{"compound": "α-cristobalite SiO2(101) slab bearing 4.9 single silanols (≡Si-OH) per square nanometer of surface", "system": "band of the Ga-O stretch of OH bonded to Ga (one mode per cell) at the reacting site after the step Ga-O-H* + HfCl4 → Ga-O-HfCl3* + HCl (earlier: GaMe3 binds at O-H and loses Me as CH4, then H2O replaces the grafted group's Me with OH, releasing CH4 (twice)), 1.6 nm² supercell", "method": "r2SCAN+rVV10", "remark": "not checked against measurements; the product may have lower forms; less sure, as it couples to atoms that were held", "infrared intensity I⊥ (per cell, field perpendicular to the surface plane) [km/mol]": 6.4}